Computed values

| compound | method | closest B(ads)–Rh(surf) contact [Å] | closest C(ads)–Rh(surf) contact [Å] | closest O(ads)–Rh(surf) contact [Å] | intra-adsorbate B–O bond length [Å] | max. O-C bond length (adsorbate) [Å] | max. C-C bond length (adsorbate) [Å] |
|---|---|---|---|---|---|---|---|
| BOC(CF3)(CHC(CF3)(O)) adsorbed on the Rh (100) facet | rev-vdW-DF2 | 2.13 | 2.08 | 2.07 | 1.40 | 1.41 | 1.54 |